AgInSb (Ima2) | hybrid DFT (HSE06) | computed bandgap 0.00 eV